Computed values

InSb₃Te₆ [Cm, #8] by PBE+D3(BJ) -> volume 31.1 Å³ per atom